According to r²SCAN, orthorhombic Y₃Os intermetallic (space group Pnma) has a bulk modulus K of 67 GPa.
According to r²SCAN, tetragonal Sc₄CoRu intermetallic (space group I422) has a bulk modulus K of 88 GPa.
According to r2SCAN+rVV10, monoclinic thallium indium sulfide (TlIn₅S₆) (space group P2₁/m) has a bulk modulus K of 41 GPa.
At the r²SCAN level, TiCoB (space group P-62m) shows a bulk modulus K of 251 GPa.